A F_Te center in cubic CdTe (charge -1, atom: Cd with 1 Cd at 2.78 Å, 3 Te at 2.98 to 3.19 Å and 1 F at 3.16 Å, 2.1 Å from the defect) was studied in r2SCAN ΔSCF (remark: such values missed their lab check, which had only other elements), where its ΔBE(Cd 3d) vs. defect-free bulk equals -0.62 eV, its initial-state Cd 3d binding-energy shift with respect to the pristine crystal equals -0.59 eV and its screening contribution to the Cd 3d binding-energy shift with respect to the pristine crystal equals -0.03 eV.